[HSE] TiCuGe [P6₃mc], (112̄0) slab, film 8.1 angstroms in thickness (remark: doubtful: it includes the strain energy of another functional's geometry): surface energy σ = 1.67 J m⁻²
[rev-vdW-DF2] Al₂CoTa [P4/mmm], neutral aluminum vacancy, cell size N_atoms = 32: electronic density of states near the Fermi level (within about 0.4 eV) = 0.481 states/eV per atom
[GGA-PBEsol] AlBaAs₂O₈ [P3̄m1]: electronic density of states near the Fermi level (within about 0.4 eV) = 0.568 states/eV per atom, Hill shear modulus = 28.66 GPa, Hill Young's modulus EH = 76.01 GPa, elastic constant C11 = 163.1 GPa, elastic constant C12 = 85.40 GPa, elastic constant C13 = 33.04 GPa
[BEEF-vdW] CaZrIr4Si4 [P4/mmm], Pd substituting for Ir, 1 in 12: electronic density of states near the Fermi level (within about 0.4 eV) = 0.335 states/eV per atom
[SCAN+rVV10] InNbTi₂ [P4/mmm], neutral indium-on-niobium antisite defect, cell size N_atoms = 32: electronic density of states near the Fermi level (within about 0.4 eV) = 0.939 states/eV per atom
[GGA-PBEsol] TaInO₄ [Cmmm], (100) slab, film 10.1 angstroms in thickness: calculated bandgap energy = 0.00 eV
[r²SCAN] Al₂Au₂Sr [I4/mmm], (100) slab, film 4.3 angstroms in thickness: surface energy σ = 1.11 J m⁻²
[r²SCAN] Cs2GeCl4Br2 [I4/mmm]: E_f = -1.57 eV per atom
[Stillinger-Weber (force field)] Cd4HgTeSSe3 [Pm]: vt (polycrystal) = 2.092 km s⁻¹, Debye temperature (elastic) = 227.6 K
[r²SCAN] CuY₂As₂ [P6₃/mmc], (112̄0) slab, film 8.1 angstroms in thickness: mean NN distance = 2.642 Å, geometric slab thickness excluding atomic radii = 6.420 Å, separation of the closest pair of atoms = 2.321 Å
[r²SCAN] Hg₄CdSSe₄ [Imm2]: length of lattice vector a = 4.342 Å, b-axis length = 4.343 Å, c-axis lattice parameter = 30.43 Å
[GGA-PBEsol] Al₄Cu [R3̄m], (0001) slab, film 11.1 angstroms in thickness: E_vac − EF = 3.98 eV
[r²SCAN] B₁₂SbP [R3m]: effective mass of electrons = 0.33 m_0
[HSE] InRuLa₃ [R3c]: electronic density of states near the Fermi level (within about 0.4 eV) = 0.563 states/eV per atom
[GGA-PBEsol] Li₄TeO₅ [P1̄], nitrogen-for-oxygen substitution (site 5 of 5), 1 in every 20 substituted: total magnetization of the cell = 1 μB, largest atomic spin magnetic moment = 0.627 μB
[r²SCAN] Y2NO [R-3m]: length of lattice vector a = 3.421 Å, c-axis lattice parameter = 16.81 Å, ρ = 6.077 g/cm^3, mean NN distance = 2.407 Å, separation of the closest pair of atoms = 2.392 Å